DFT results

## CaPd4InSn2 (R-3m, No. 166)
r²SCAN results
permittivity at 633 nm (ε1): -4.0
permittivity at 633 nm (ε2): 10

## La3SiSb (Cmmm, No. 65)
r2SCAN+rVV10 results
permittivity at 633 nm (ε1): 6.2
permittivity at 633 nm (ε2): 18

## Nb4SnC2Bi (P-6m2, No. 187)
r²SCAN results
permittivity at 633 nm (ε1): -3.0
permittivity at 633 nm (ε2): 19

## YIrB (P-6m2, No. 187)
r²SCAN results
permittivity at 633 nm (ε1): 1.7
permittivity at 633 nm (ε2): 9.9

## RuAgAs (P4/nmm, No. 129)
r²SCAN results
permittivity at 633 nm (ε1): 15
permittivity at 633 nm (ε2): 31

## La2Cu2Ga (Cmmm, No. 65)
r²SCAN results
permittivity at 633 nm (ε1): -4.1
permittivity at 633 nm (ε2): 19

## Ca2NiRhSi2 (P-4m2, No. 115)
r²SCAN results
permittivity at 633 nm (ε1): -1.4
permittivity at 633 nm (ε2): 16

## Sc2Rh5SnGe2 (P4/mbm)
r²SCAN results
permittivity at 633 nm (ε1): 6.7
permittivity at 633 nm (ε2): 18

## La2CuCdAs2O2 (P-4m2, No. 115)
r²SCAN results
permittivity at 633 nm (ε1): 6.4
permittivity at 633 nm (ε2): 1.5

## Y3PdGe3 (C2/m, No. 12)
r²SCAN results
permittivity at 633 nm (ε1): 6.6
permittivity at 633 nm (ε2): 14

## Ta3Si (Pnma)
r²SCAN results
permittivity at 633 nm (ε1): 5.7
permittivity at 633 nm (ε2): 24

## ZrCuSi (P4/nmm, No. 129)
r²SCAN results
permittivity at 633 nm (ε1): 7.3
permittivity at 633 nm (ε2): 17